Computed values

## (0001)-oriented α-Al2O3 with a hydroxylated surface (15.3 bridging OH sites/nm²), band of the C-C stretch of CH bonded to two C (the higher in wavenumber of 2 such; one mode per cell) at the reacting site after the step O-H* + Hf(MeCp)2Me(OMe) → O-Hf(MeCp)2(OMe)* + CH4, 1.4 nm² supercell
PBEsol results
remark: the product may have lower forms
⟨d⟩ of the stretching bonds: 1.389 Å

## monoclinic hafnium oxide in P21/c, Si substitutional on Hf, charge state 0, optimized geometry with off-center Si, 1E20 defects/cc, directional average
r²SCAN + T-matrix and Boltzmann transport results
remark: this method missed its lab check; the host's anharmonic force constants fit less well than usual
lattice thermal conductivity κL at room temperature in the mass-only approximation for defect scattering: 12.2 W/m-K
LTC at room temperature with the defect modelled solely by changes in interatomic force constants: 9.29 W/m-K

## am-In2O3, In atom (neighbours O at 2.07, 2.07, 2.07, 2.16 and 2.19 Å; nearest metal In at 3.15 Å), defect-free, melt-quenched sample 2
r2SCAN results
remark: not checked against measurements; a learned potential made the glass
In 1s XPS binding energy shift (initial-state approximation) referenced to the mean of all In sites in the defect-free film: -0.34 eV

## amorphous In-Ga-Zn oxide (In:Ga:Zn = 2:3:1), O atom (neighbours Ga at 1.94 Å (which has 6 O), Ga at 1.97 Å (5 O), In at 2.06 Å (5 O); 2.81 Å from the defect) at an O vacancy (charge 0; the missing O was bonded to 2 In and 1 Ga; nearest metals In at 2.2 Å, In at 2.3 Å, Ga at 2.9 Å, In at 3.0 Å and Zn at 3.4 Å)
HSE06 on r²SCAN geometries results
remark: such values missed their lab check; a learned potential made the glass; it may ionize in a larger cell
¹⁷O quadrupolar coupling constant C_Q: 4.49 MHz
ηQ: 0.31